Computed values

[spin-polarised PBEsol] Rh(substrate)/Co2/Re1/Zn1: work function = 4.81 eV, cap's work of separation = 6.09 J/m²
[VASP (PBE+U)] NiO/MgO/ZnO/Ag(100) under 0.7% tensile strain: work function = 3.97 eV, ordering energy = 44.9 meV, work of separation = 0.349 J/m²
[VASP (PBE+U)] NiO/NiO/NiO/Pd(100) under 2% compressive strain: work function = 4.13 eV, ordering energy = 82.9 meV, work of separation = 0.783 J/m²
[Quantum ESPRESSO (ultrasoft)] Ru/Co3/Cu2: work function = 4.65 eV, cap's work of separation = 3.77 J/m²
[VASP (PBE+U)] Pt(100)/MgO/NiO/MgO stack under 1.2% compressive strain: work function = 3.71 eV, ordering energy = 79.4 meV, work of separation = 0.695 J/m²
[PBE+U] Ag(100)|MgO|NiO|MgO at +0.25% strain: work function = 3.04 eV, ordering energy = 74.8 meV, film's stress = -1.24 N/m, work of separation = 0.363 J/m²
[VASP (PBE+U)] NiO/ZnO/NiO/Ag(100) under 0.7% tensile strain: work function = 3.61 eV, ordering energy = 59.1 meV, work of separation = 0.475 J/m²
[Quantum ESPRESSO (ultrasoft)] Pt/Co3/Zn2 stack under −2.5% strain: work function = 4.49 eV